{"compound": "uncovered (0001) face of cobalt", "system": "O atom (bonded to C, and to Co of the surface; one of 3 alike) of intact adsorbed Mo(CO)6, coverage 1.19 × 10¹⁴ cm⁻²", "method": "PBEsol ΔSCF on r2SCAN+rVV10 geometries", "remark": "not checked against measurements; at best metastable, as a reacted form is lower", "shift in oxygen 1s binding energy, referred to the vacuum level by adding the adsorbate-free surface's work function, from that of oxygen bonded to carbon in molybdenum hexacarbonyl vapor [eV]": -3.77}